Calculated properties

mBEEF gives Fe2As2TeSe (P-1) (remark: doubtful: it includes the strain energy of another functional's geometry) a mixing energy relative to FeAsTe and FeAsSe in the P21/c structure of 19.12 meV/atom.